Calculated properties

HSE06 gives CrMo3Ru2 (space group R-3m) (+2.4% biaxial strain in the (11-20) plane) a density of states within about 0.2 eV of the Fermi level of 0.543 states/eV per atom, an energy relative to the unstrained cell of 23.37 meV/atom and a mean in-plane stress, positive in tension of 10.48 GPa. PBEsol predicts that MgAuIn (space group F-43m) has a density of states within about 0.2 eV of the Fermi level of 0.387 states/eV per atom, a mean Fermi velocity of 10.87 10⁵ m/s, a shear modulus (Hill average) of 21.85 GPa, a Young's modulus (Hill average) of 59.68 GPa, an elastic constant C11 of 101.5 GPa and an elastic constant C12 of 60.39 GPa. MS2 predicts that Cu<sub>4</sub>Pt (space group C2/m, monoclinic) has a density of states within about 0.2 eV of the Fermi level of 0.338 states/eV per atom. N12-SX predicts that Ag<sub>2</sub>CaIn (space group Fm-3m, cubic) (under an applied pressure of 3 GPa) has a density of states within about 0.2 eV of the Fermi level of 0.332 states/eV per atom and a mean Fermi velocity of 9.919 10⁵ m/s. vdW-DF-C09 predicts that CGe<sub>8</sub>Si (space group Imm2, orthorhombic) ((001) plane strained biaxially by -3.6%, remaining dimensions unchanged) has a density of states within about 0.2 eV of the Fermi level of 0.088 states/eV per atom, an energy relative to the unstrained cell of 31.63 meV/atom and a mean in-plane stress, positive in tension of -7.467 GPa. HSE06 gives Al<sub>4</sub>CaZn (space group F-43m, cubic) (in the unit cell of CaMgAl<sub>4</sub>) a density of states within about 0.2 eV of the Fermi level of 0.449 states/eV per atom. TM gives V3S2Se4 (space group P-3m1) a density of states within about 0.2 eV of the Fermi level of 0.460 states/eV per atom, a spin polarisation near the Fermi level of 33.99 % and a largest spin moment on one atom of 1.049 μB. r2SCAN gives P<sub>3</sub>W<sub>2</sub> (space group P-6m2, hexagonal) a density of states within about 0.2 eV of the Fermi level of 0.228 states/eV per atom. rMS-RPBEl gives N<sub>2</sub>OTi<sub>6</sub> (space group P-31m, trigonal) a density of states within about 0.2 eV of the Fermi level of 0.761 states/eV per atom. HSE06 gives IrPdSi (space group F-43m) a density of states within about 0.2 eV of the Fermi level of 0.289 states/eV per atom and a mean Fermi velocity of 10.34 10⁵ m/s. PBEsol gives Ga<sub>2</sub>NiZr<sub>6</sub> (space group P-62m, hexagonal) (under an applied pressure of 2 GPa) a density of states within about 0.2 eV of the Fermi level of 1.085 states/eV per atom. r2SCAN gives CoTa<sub>3</sub> (space group P4/mmm, tetragonal) a density of states within about 0.2 eV of the Fermi level of 0.849 states/eV per atom and a mean Fermi velocity of 4.049 10⁵ m/s.